At the HISS level, O-deficient site (V_O) with added H close to the a-HfO2/a-In3GaZn2O8 interface (0.5 Å into the amorphous In3GaZn2O8 from interface 1) (remark: one site in one model; a metastable level in HSE06; the passivant doesn't stay bonded at the defect; the same calculation in HSE06 missed its lab check) shows an E_t − E_v (+3/+2), a-In3GaZn2O8 of 2.87 eV and an E_t − E_v (+2/+1), a-In3GaZn2O8 of 1.49 eV.
According to r2SCAN meta-GGA, O-deficient site (V_O) with added S close to the a-Al2O3/a-In3GaZn2O8 interface (0.4 Å into the amorphous Al2O3 from interface 1) (remark: one site in one model; a metastable level in HSE06; the passivant doesn't stay bonded at the defect; its depth differs with its charge; the same calculation in HSE06 missed its lab check) has an E_t − E_v (+4/+3), a-In3GaZn2O8 of 0.94 eV.